{"compound": "rhombohedral Y2NiIr3", "space_group": "R-3m, rhombohedral", "method": "r2SCAN", "bulk modulus [GPa]": 192}
{"compound": "hexagonal Li2Ba5W3O15", "space_group": "P63mc, hexagonal", "method": "r2SCAN", "bulk modulus [GPa]": 98}
{"compound": "cubic In3CrO6", "space_group": "Ia-3, cubic", "method": "r2SCAN", "bulk modulus [GPa]": 180}
{"compound": "orthorhombic K2NaInAs2", "space_group": "Ibam, orthorhombic", "method": "r2SCAN+rVV10", "bulk modulus [GPa]": 25}
{"compound": "LuMgCrS4", "space_group": "Imma", "method": "r2SCAN", "bulk modulus [GPa]": 75}
{"compound": "LaNi2SbO6", "space_group": "P-1", "method": "r2SCAN+U+rVV10", "bulk modulus [GPa]": 138}
{"compound": "hexagonal Gd2RhSi3", "space_group": "P6/mmm, hexagonal", "method": "r2SCAN", "bulk modulus [GPa]": 109}
{"compound": "hexagonal CdTi3N2", "space_group": "P63/mmc, hexagonal", "method": "LDA", "bulk modulus [GPa]": 183}
{"compound": "Ba3Hf2Se7", "space_group": "I4/mmm", "method": "r2SCAN+rVV10", "bulk modulus [GPa]": 59}
{"compound": "hexagonal Mn5Si3", "space_group": "P63/mcm", "method": "r2SCAN+rVV10", "bulk modulus [GPa]": 148}
{"compound": "tetragonal MnZn2Ga", "space_group": "P4/mmm, tetragonal", "method": "r2SCAN", "bulk modulus [GPa]": 91}
{"compound": "tetragonal Sc5Te", "space_group": "P4/mmm, tetragonal", "method": "r2SCAN", "bulk modulus [GPa]": 63}